First-principles data

Compound & Space group & System & Theory & Remark & Result & lab value \\
\hline
hexagonal diamond Si & P63/mmc & - & DFT-LDA & doubtful: the gap is so narrow that the bands may be inverted & hole effective mass mh* harmonically averaged over directions 0.267 m₀ & Si (Fd-3m): hole mass 0.52 m_e (density-of-states, heavy and light bands, split-off band excluded) \\
NaScTi2O6 & No. 146 & - & DFT (PBEsol) & doubtful & hole effective mass mh* harmonically averaged over directions 2.430 m₀ & - \\
cadmium stannate & No. 70 & - & r2SCAN meta-GGA & - & hole effective mass mh* harmonically averaged over directions 2.787 m₀; median of the energy distribution of optical transitions 6.698 eV & - \\
InAl6Sb7 & No. 146 & - & DFT-LDA & - & hole effective mass mh* harmonically averaged over directions 0.161 m₀ & - \\
double perovskite LiLa2RuO6 & - & [100] axis strained by +2%, remaining dimensions unchanged & DFT (PBEsol) & doubtful: the gap is so narrow that the bands may be inverted & hole effective mass mh* harmonically averaged over directions 2.206 m₀ & - \\
Ba2TiSnO6 & P4/mmm & +5.4% shear strain between [001] and [110] & DFT (PBEsol) & - & hole effective mass mh* harmonically averaged over directions 1.107 m₀; E_strain 13.23 meV atom⁻¹; shear stress 5.908 GPa & - \\
zinc aluminate & No. 63 & - & DFT (PBEsol) & - & hole effective mass mh* harmonically averaged over directions 1.418 m₀; Hill-averaged shear modulus GH 75.73 GPa; Young's modulus (Voigt–Reuss–Hill average) 203.5 GPa; Poisson's ratio (Hill) 0.343; aggregate compressional wave velocity VP 7.965 km/s & ZnAl2O4 (gahnite, Fd-3m): shear modulus 95.1 GPa (Voigt-Reuss-Hill average, Brillouin scattering); ZnAl2O4 (spinel, Fd-3m): Young's modulus 242 GPa (ceramic, fully dense) \\
CaTiF6 & Fm-3m & +2% biaxial strain in the (001) plane & WC & doubtful & hole effective mass mh* harmonically averaged over directions 5.234 m₀ & - \\
Cs2SiCl5Br & I4mm & - & r2SCAN meta-GGA & - & hole effective mass mh* harmonically averaged over directions 1.642 m₀; Hill-averaged shear modulus GH 6.57 GPa; Young's modulus (Voigt–Reuss–Hill average) 16.71 GPa; elastic constant C11 22.87 GPa; elastic constant C12 6.21 GPa & - \\
Cs2SnF2Br4 & No. 12 & - & vdW-DF-cx & doubtful & hole effective mass mh* harmonically averaged over directions 1.128 m₀ & - \\
LiCa2AgCl6 & No. 146 & - & r2SCAN meta-GGA & doubtful & hole effective mass mh* harmonically averaged over directions 4.036 m₀ & - \\
pyrochlore-type indium disilicate & - & (001) in-plane biaxial strain of +2% & GLLB-SC & doubtful & hole effective mass mh* harmonically averaged over directions 1.759 m₀ & - \\